Simulation summary

Sc3GaO (scandium gallium oxide) in No. 47; LDA (VWN); theoretical band gap 0.00 eV
NbW4AlN6 (niobium tungsten aluminum nitride) in No. 156; optB88-vdW; density of states N(E) averaged over approximately EF ± 0.4 eV 0.621 states/eV per atom
Y4PoTe3 in No. 221; r²SCAN+SOC; density of states N(E) averaged over approximately EF ± 0.4 eV 0.563 states/eV per atom
ordered TaW0.5Mo0.5C2 in No. 156, neutral Ta_W center, 32-atom supercell; LDA; density of states N(E) averaged over approximately EF ± 0.4 eV 0.540 states/eV per atom